DFT results

We ran PET-MAD-S 1.6 (machine-learned potential) on Ge7C (Amm2, orthorhombic) (-1.6% biaxial strain parallel to (001)) and found that its energy relative to the unstrained cell is 4.392 meV/atom and its mean in-plane stress, positive in tension is -2.275 GPa.
We ran rev-vdW-DF2 on MgTe (R-3m) (-0.5% biaxial strain in the (0001) plane) and found that its energy relative to the unstrained cell is 0.382 meV/atom and its mean in-plane stress, positive in tension is -0.375 GPa.
When BaBi2Al2O7 (R32, rhombohedral) (+1.5% biaxial strain parallel to (0001)) is calculated with DFT (r2SCAN), the energy relative to the unstrained cell is 3.528 meV/atom and the mean in-plane stress, positive in tension is 2.108 GPa.
We ran DFT-LDA on 3C-carborundum (+2.25% [110]/[001] shear strain) and found that its energy relative to the unstrained cell is 4.080 meV/atom and its shear stress is 5.665 GPa.
When InGa5Sb6 (R3, rhombohedral) (-1% biaxial strain parallel to (0001)) is calculated with DFT (PBEsol), the energy relative to the unstrained cell is 2.165 meV/atom and the mean in-plane stress, positive in tension is -1.196 GPa.
We ran DFT (PBEsol) on GaAl6P4As3 (R3m, rhombohedral) (+2% equibiaxial strain in (11-20), other strain components zero) and found that its energy relative to the unstrained cell is 9.916 meV/atom and its mean in-plane stress, positive in tension is 3.563 GPa.
When RhAg4 (I4/m, tetragonal) (+2.4% axial strain in the [001] direction) is calculated with PET-OMat-S (machine-learned potential), the energy relative to the unstrained cell is 1.882 meV/atom and the uniaxial stress, positive in tension is 1.589 GPa.
When cadmium(II) telluride (CdTe) (+2% axial strain in the [001] direction) is calculated with MS2, the energy relative to the unstrained cell is 1.064 meV/atom and the uniaxial stress, positive in tension is 0.506 GPa.
When Cs2SrF4 (I4/mmm, tetragonal) (-0.5% biaxial strain parallel to (001)) is calculated with PBEsol+D3(BJ), the energy relative to the unstrained cell is 0.326 meV/atom and the mean in-plane stress, positive in tension is -0.496 GPa.
We ran DFT (r2SCAN) on Cd4HgSeTe4 (I-4, tetragonal) (-2.4% axial strain in the [110] direction) and found that its energy relative to the unstrained cell is 1.936 meV/atom and its uniaxial stress, positive in tension is -0.741 GPa.
When NaH3N3C3O3Cl (R3m, rhombohedral) (-2.25% biaxial strain parallel to (0001)) is calculated with DFT (PBEsol), the energy relative to the unstrained cell is 2.702 meV/atom and the mean in-plane stress, positive in tension is -1.427 GPa.
We ran DFT (r2SCAN) on ordered Hg0.75Zn0.25Se (R3m, rhombohedral) (+2% equibiaxial strain in (11-20), other strain components zero) and found that its energy relative to the unstrained cell is 8.028 meV/atom and its mean in-plane stress, positive in tension is 2.220 GPa.
We ran r2SCAN+D3(BJ) on ilmenite-type magnesium metagermanate (R-3, rhombohedral) (under uniaxial strain of -3% in the [0001] direction, other dimensions fixed) and found that its energy relative to the unstrained cell is 8.966 meV/atom and its uniaxial stress, positive in tension is -10.17 GPa.
When MgB2SeS3 (Cm) (+2.25% biaxial strain in the (100) plane) is calculated with DFT (r2SCAN), the energy relative to the unstrained cell is 6.788 meV/atom and the mean in-plane stress, positive in tension is 2.601 GPa.
When ordered ZnSe0.5Te0.5 (R3m, rhombohedral) (+1% biaxial strain parallel to (0001)) is calculated with DFT (PBEsol), the energy relative to the unstrained cell is 1.208 meV/atom and the mean in-plane stress, positive in tension is 1.101 GPa.
We ran PET-OMat-S (machine-learned potential) on rhombohedral BFO (R3c, rhombohedral) (+2% biaxial strain parallel to (10-10)) and found that its energy relative to the unstrained cell is 4.682 meV/atom and its mean in-plane stress, positive in tension is 2.779 GPa.
When Pb4SnS4Se (R-3m, rhombohedral) (-2% biaxial strain parallel to (0001)) is calculated with DFT (PBEsol), the energy relative to the unstrained cell is 5.324 meV/atom and the mean in-plane stress, positive in tension is -1.673 GPa.
We ran DFT (r2SCAN) on KAg3ZrSe4 (P-43m) (+1.6% uniaxial strain along [110]) and found that its energy relative to the unstrained cell is 0.063 meV/atom and its uniaxial stress, positive in tension is 0.043 GPa.
We ran BLYP+D3 on calcia (CaO) (-1% biaxial strain parallel to (110)) and found that its energy relative to the unstrained cell is 2.186 meV/atom and its mean in-plane stress, positive in tension is -2.536 GPa.
We ran WC on B3As2Sb (I-4m2) (-2% biaxial strain in the (001) plane) and found that its energy relative to the unstrained cell is 10.88 meV/atom and its mean in-plane stress, positive in tension is -5.861 GPa.
When dilithium peroxide (LiO) (P42/mnm, tetragonal) (-1.6% axial strain in the [100] direction) is calculated with BLYP, the energy relative to the unstrained cell is 0.176 meV/atom and the uniaxial stress, positive in tension is -0.229 GPa.
When CaCdZn2S4 (Amm2, orthorhombic) (under uniaxial strain of +1.5% in the [100] direction, other dimensions fixed) is calculated with DFT (r2SCAN), the energy relative to the unstrained cell is 1.548 meV/atom and the uniaxial stress, positive in tension is 1.385 GPa.
When cuprite (dicopper oxide) (+2.25% axial strain in the [111] direction) is calculated with optB88-vdW, the energy relative to the unstrained cell is -0.185 meV/atom and the uniaxial stress, positive in tension is 0.009 GPa.
We ran PET-OMat-S (machine-learned potential) on yuanjiangite (AuSn) (+2.4% equibiaxial strain in (0001), other strain components zero) and found that its energy relative to the unstrained cell is 11.69 meV/atom and its mean in-plane stress, positive in tension is 3.135 GPa.